Calculated properties

At the HSE06 on r²SCAN geometries level, an O atom (bonded to 2 In and 1 Zn; 2.88 Å from the defect) at an O vacancy (charge 0; the missing O was bonded to 2 In, 1 Ga and 1 Zn; nearest metals Ga at 1.6 Å, Zn at 1.7 Å, In at 2.5 Å, In at 3.2 Å and Ga at 3.8 Å) in low-density amorphous InGaZnO4 (5.24 g/cm³) (remark: such values missed their lab check; a learned potential made the glass; the sign means little, as η is near 1) shows an electric quadrupole coupling constant C_Q of the O-17 nucleus of 4.70 MHz.